Calculated properties

crystal	case	method	remark	desorption energy of the etch product [eV]
ZrO2(-111) (monoclinic, fluorinated surface, 18.0 F/nm²)	reaction Zr(CO)* + 4 F* → Zr vacancy + ZrF4(CO)(g) at a top Zr atom (originally bonded to 6 F; already out on the surface, 6.4 Å from its lattice site), in a rebuilt form of the surface, 1.33 nm² cell	ωB97M-V//r2SCAN+rVV10	not checked against measurements; a state may be metastable; the surface has many rebuilt forms, and lower ones may exist; the surface is metastable, as it has a lower form	2.81